First-principles data

chalcopyrite ZnSnN2, (110) slab, film thickness 8.4 Å / HSE / electron affinity χ: 4.62 eV
In2GaTeSe2, sheet / HSEsol (remark: doubtful) / electron affinity χ: 3.89 eV
CsCaSbBr6 (space group P312), (11-20) surface, 11.0 Å film / r²SCAN / electron affinity χ: 3.81 eV
monoclinic InGa2Al2Sb5 (space group Cm, #8), (010) slab, film thickness 6.6 Å / r²SCAN / electron affinity χ: 4.65 eV
orthorhombic K2Pd2CoS4 (space group Fmmm, #69), (110) slab, film thickness 5.3 Å / r²SCAN / electron affinity χ: 2.96 eV
monoclinic In2GaP2Sb (space group Cm, #8), (010) slab, film thickness 6.3 Å / SCAN+rVV10 / electron affinity χ: 4.58 eV
rhombohedral ZrS2 (space group R-3m, #166), two-dimensional (2D) nanosheet, 2 ML / rVV10 / electron affinity χ: 5.53 eV
tetragonal ThNI (space group P4/nmm, #129), two-dimensional (2D) nanosheet, 3 ML / TASK / electron affinity χ: 2.50 eV